DFT results

compound; system; theory; Bader charge of the reacting Ag atom at the transition state [e]; Bader charge of the reacting W atom at the transition state [e]; Bader charge of the reacting Cl atom at the transition state [e]
bare Ag(111); reaction WCl5 → WCl4* + Cl* (dissociative adsorption), 1.15 nm² cell; r²SCAN+rVV10; 0.15; 1.67; -0.56